A Ga atom (bonded to 4 O at 1.80 to 1.94 Å) in amorphous InGaZnO4 (cooled at 270 K/ps) (defect-free, quenched sample 3) was studied in DFT-r2SCAN (remark: such values missed their lab check; a learned potential made the glass), where its ⁷¹Ga quadrupolar coupling constant C_Q equals 20.5 MHz and its electric-field-gradient (EFG) asymmetry η equals 0.68.